Within PET-MAD-S 1.6 (machine-learned potential), HgInGa4Te8 (P-42m, #111) is found to have a bulk modulus B0 of 29 GPa.